r²SCAN run on V6MnSi (space group Pm-3) finished: fractional change in magnetic moment per fractional change in volume = 4.60, bulk modulus = 172 GPa
r²SCAN run on BaSrCa (space group Fmm2) finished: fractional change in magnetic moment per fractional change in volume = 0.09, bulk modulus = 11.5 GPa